Q: What does DFT-LDA give for the (110) surface of zinc-blende SiGe (F-43m) (17.7 Å film, hydrogen-capped)?
A: The E_vac − E_VBM is 4.5 eV.

Q: What does DFT (PBEsol) give for La2Rh2Cd(100) (P4/mbm) (7.6 Å film)?
A: The specific surface energy is 1.0 J/m2.

Q: What does WC give for MoFe2B4 (Immm)?
A: The calculated band gap is 0.0 eV.

Task: estimate the DFT (PBEsol) result for a 2D sheet of ordered AsSbSe0.5Te0.5S2 (remark: doubtful).
Answer: E_vac − E_VBM 5.4 eV

Task: estimate the LAK result for Ag substituting for Na in rock-salt NaF (Fm-3m) (1 in 16) (remark: doubtful: it includes the strain energy of another functional's geometry).
Answer: substitutional energy 3.5 eV

Q: What does PBE+D3 give for Ge substituting for Sb (next to 4 Ga) in InGa2Al2Sb5 (R3m) (20% Ge)?
A: The calculated highest occupied to lowest unoccupied eigenvalue gap is 0.000 eV.

Q: What does DFT (PBE) give for Co substituting for B in ScBSe3 (I-4m2) (under -1.5% of biaxial strain in the (001) plane (on the ordered crystal's own axes), 1 in 5)?
A: The unit cell dimension a is 3.570 Å, the c is 16.04 Å, the mean distance between the dopant and its 4 nearest neighbours is 2.361 Å and the relative change in volume per atom is 1.054 %.

Task: estimate the SevenNet-0 (machine-learned potential) result for LiAgF2 (P4/mmm).
Answer: cell volume per atom 12 Å^3/atom